## tetragonal spinel manganese orthotitanate
r²SCAN+U results
max. phonon frequency: 685 cm-1
highest Γ-point LO phonon wavenumber: 685 cm-1
average phonon wavenumber: 335 cm-1
equivalent Debye temperature for the first phonon frequency moment: 642 K
largest frequency gap in the phonon band structure: 0 cm-1
zero-point energy correction: 62.3 meV/atom

## magnesium indium sulfide (Fd-3m, #227)
r²SCAN results
position of the strongest Raman peak: 354 cm-1
percent area of the most intense Raman band: 87
Raman efficiency (strongest line): 300 ×10⁻⁹ per cm per sr
differential Raman cross section per unit volume summed over all lines: 340 ×10⁻⁹ per cm per sr
directionally averaged high-frequency permittivity: 5.61

## rhombohedral bismuth telluride (R-3m, #166), evaluated at temperature T = 300 K
r²SCAN+rVV10 results
frequency ω at which the normalized cumulative κ_L reaches 50%: 27 cm-1
frequency ω at which the normalized cumulative κ_L reaches 90%: 89 cm-1

## SnP2O6F2 (P-3, #147)
r²SCAN+rVV10 results
square root of the c-axis mean-square displacement (MSD) of Sn at 298 K: 0.107 angstrom
298 K rms displacement ⟨u_⊥c²⟩^(1/2) of tin atoms: 0.072 angstrom
square root of the c-axis mean-square displacement (MSD) of P at 298 K: 0.096 angstrom
298 K rms displacement ⟨u_⊥c²⟩^(1/2) of phosphorus atoms: 0.080 angstrom
square root of the c-axis mean-square displacement (MSD) of O at 298 K: 0.132 angstrom
298 K rms displacement ⟨u_⊥c²⟩^(1/2) of oxygen atoms: 0.094 angstrom

## InSe2 (C2/m, #12)
r²SCAN+rVV10 results
remark: has imaginary modes
minimum phonon frequency (negative if imaginary): -26 cm-1
max. phonon frequency: 264 cm-1

## pseudowollastonite-type barium germanate, conduction-band electrons
r²SCAN with spin–orbit coupling results
300 K Seebeck coefficient when doped to 1e+18 carriers per cubic centimeter: -394 μV/K
300 K Seebeck coefficient when doped to 1e+19 carriers per cubic centimeter: -204 μV/K
300 K Seebeck coefficient when doped to 1e+20 carriers per cubic centimeter: -64 μV/K

## Hg2P2O7·2H2O (P-1, #2), holes
r²SCAN with spin–orbit coupling results
remark: The holes are so heavy that they may hop rather than move in bands, which the calculation assumes
300 K Seebeck coefficient when doped to 1e+18 carriers per cubic centimeter: 746 μV/K
300 K Seebeck coefficient when doped to 1e+19 carriers per cubic centimeter: 548 μV/K
300 K Seebeck coefficient when doped to 1e+20 carriers per cubic centimeter: 348 μV/K
300 K Seebeck coefficient when doped to 1e+21 carriers per cubic centimeter: 140 μV/K

## CoMnCr2O6 (R3, #146)
r²SCAN+U and HSE06 results
second-order elastic constant C15: -2.4 GPa

## thallium dihydrogen phosphate (P2_1/c, #14), holes
r²SCAN with spin–orbit coupling results
(PF/τ)_max (300 K): 9.0 ×10¹⁰ W/(m K² s)
(PF/τ)_max (600 K): 22 ×10¹⁰ W/(m K² s)
(PF/τ)_max (900 K): 27 ×10¹⁰ W/(m K² s)

## AlWO4 (C2/m), holes
r²SCAN+U with spin–orbit coupling results
remark: The holes are so heavy that they may hop rather than move in bands, which the calculation assumes
900 K Seebeck coefficient when doped to 1e+18 carriers per cubic centimeter: 839 μV/K
900 K Seebeck coefficient when doped to 1e+19 carriers per cubic centimeter: 641 μV/K
900 K Seebeck coefficient when doped to 1e+20 carriers per cubic centimeter: 442 μV/K
900 K Seebeck coefficient when doped to 1e+21 carriers per cubic centimeter: 239 μV/K

## langasite-type BNGS, holes
r²SCAN with spin–orbit coupling results
remark: The holes are so heavy that they may hop rather than move in bands, which the calculation assumes
(PF/τ)_max (300 K): 7.0 ×10¹⁰ W/(m K² s)
(PF/τ)_max (600 K): 7.3 ×10¹⁰ W/(m K² s)
(PF/τ)_max (900 K): 7.2 ×10¹⁰ W/(m K² s)

## rhombohedral sodium niobate (R3c, #161)
r²SCAN results
maximum TSM electromechanical coupling k²: 65.1 %
maximum effective transverse piezoelectric stress constant of a clamped thin film: 7.29 C/m²
maximum thin-film energy harvesting figure of merit: 61.0 GPa

## CaSnF6 (R-3, #148), evaluated at temperature T = 300 K
r²SCAN results
frequency ω at which the normalized cumulative κ_L reaches 50%: 49 cm-1
frequency ω at which the normalized cumulative κ_L reaches 90%: 279 cm-1

## Sr6YSc(BO3)6 (R-3, #148), evaluated at temperature T = 300 K
r²SCAN results
phonon frequency at 50% of cumulative κ_lat (grain size 100 nm): 56 cm-1
phonon frequency at 90% of cumulative κ_lat (grain size 100 nm): 221 cm-1

## Ca3MgFe2(CO3)6 (P-1, #2)
r²SCAN+U results
average vibrational frequency of the calcium atoms: 209 cm-1
average vibrational frequency of the magnesium atoms: 315 cm-1
average vibrational frequency of the iron atoms: 198 cm-1
average vibrational frequency of the carbon atoms: 1014 cm-1
average vibrational frequency of the oxygen atoms: 515 cm-1

## wolframite-type ScNbO4 (P2/c), O 1s core level
HSE06 results
binding energy E_B (E_VBM = 0): 526.19 eV